First-principles data

Task: estimate the r2SCAN result for CaRe2P2 (I4/mmm).
Answer: ρ_calc 9.44 g/cm³, cohesion energy 5.35 eV atom⁻¹ and Fermi-level density of states 0.666 per eV per atom

Q: What does r2SCAN give for ScTaO3F2 (C2/c)?
A: The ρ_calc is 5.61 g/cm³, the E_hull (compound itself excluded from the hull) is 105 meV atom⁻¹ and the cohesion energy is 6.72 eV atom⁻¹.